Sr5As4 (No. 64) by r²SCAN+rVV10 shifted to the HSE06 gap → calculated onset above band gap 0.44 eV, onset of direct absorption at 10 per μm 2.70 eV, direct absorption at 589 nm 5.3 per μm, efficiency of an ideal solar cell 0.5 μm thick by direct absorption 20.2 %